Computed values

Task: estimate the LDA result for a substitutional Br impurity at the S site (Br(S)) in Cd4STe3 in Pmm2, no. 25 (on 1 of 4 sublattice sites).
Answer: calculated largest Eg near the Fermi energy 0.514 eV and calculated energy of the lowest unoccupied state relative to the highest occupied state 0.000 eV